* Ar (Fm-3m), at 4 GPa: rVV10 calculated minimum vertical band gap 8.888 eV [measured: Ar (fcc, Fm-3m) at ambient pressure: band gap = 14.19 eV]
* Mg3Cd3S4Se2 (P3m1), on the lattice of Mg3Zn3S4Se2: r2SCAN meta-GGA calculated minimum vertical band gap 2.169 eV
* La2Hf2O5Se2 (I4/mmm): mBJ calculated minimum vertical band gap 2.500 eV
* SiSn (P-3m1): evGW@r²SCAN (remark: doubtful) calculated minimum vertical band gap 0.844 eV